Computed values

- Ni₂SnSb (space group R-3m, rhombohedral), on the lattice of Au2SnSb: HSE (remark: without LO-TO splitting) highest-frequency Γ mode without LO–TO splitting 267 1/cm
- Si₃Ge₂Sn (space group I-4m2, tetragonal): GGA-PBEsol B0 74 GPa
- MgHgSi₂As₃P (space group P1, triclinic): HISS theoretical energy gap 2.17 eV
- LaPdGeC (space group P4/nmm, tetragonal): MACE-MPA-0 (machine-learned potential) elastic tensor component C44 43.92 GPa, ν (Hill average) 0.284, polycrystalline P-wave velocity 4.366 km s⁻¹, aggregate shear-wave velocity VS 2.398 km s⁻¹, Debye temperature from elastic constants 300.8 K
- InGa5P5Sb (space group P3m1), on the lattice of InGa5As5Sb: PET-OMat-S (machine-learned potential) wavenumber of the lowest-lying optical phonon at the Brillouin zone centre (negative if imaginary) 21.19 1/cm
- MgTiN2 (space group R-3m): GGA-PBEsol atomic volume 9.7 A^3/atom
- GeIn₂Te₄ (space group R-3m, rhombohedral): rVV10 atomic volume 31.4 A^3/atom
- RuCu (space group P4/mmm, tetragonal), on the lattice of RuIr: rSCAN mean density of states in a window of roughly ±0.2 eV centred on EF 0.859 states/eV per atom, average Fermi velocity 4.290 10⁵ m/s, spin polarisation in the vicinity of the Fermi level 21.88 %, maximum local spin moment 1.481 μ_B
- Nb₈AlGaGe₂ (space group P422, tetragonal): r²SCAN E_f -0.38 eV atom⁻¹
- LaNiCuGa (space group R3m, rhombohedral): HSE wavenumber of the lowest-lying optical phonon at the Brillouin zone centre (negative if imaginary) 84.21 1/cm
- N (space group Immm, orthorhombic): r2SCAN+D4 atomic volume 19.8 A^3/atom
- Pd₄AuIn (space group C2/m, monoclinic), at 12 GPa: HSE mean density of states in a window of roughly ±0.2 eV centred on EF 0.279 states/eV per atom